First-principles data

## transition state in the aqueous cleavage of the Ge-Ge bond of GeH3-GeH3 (a cluster model of germanium) by HF with H3O⁺, 3 further explicit waters, etchant at 1 mol/L, its parts already together, direct path with no adduct; at this point: Ge-F forms, Ge-Ge breaks and 3 H transfers
ωB97M-V/SMD//B3LYP-D4 results
Wiberg bond index of the Ge–Ge bond to the leaving group: 0.19
IAO charge on the central Ge atom: 0.80 e
IAO charge on the leaving Ge: -0.24 e
Ge-F Wiberg bond order (forming bond): 0.49